Calculated properties

formula & system & functional & remark & O K-edge absorption threshold (taken at a cross-section of 0.25 Mb) [eV] & center of mass of the O K-edge XAS spectrum between 528 and 548 eV [eV] & photon energy hν of the single maximum in the O K-edge photoabsorption cross-section [eV] \\
\hline
InGaZnO$_4$ in a low-density amorphous state at 4.75 g/cm³ & mean spectrum of 8 random O atoms, defect-free, quenched sample 7, 1 eV broadening, energy scale calibrated to ZnO's measured peak & r2SCAN with half a core hole & such values missed their lab check; a learned potential made the glass & 531.81 & 538.97 & 535.5 \\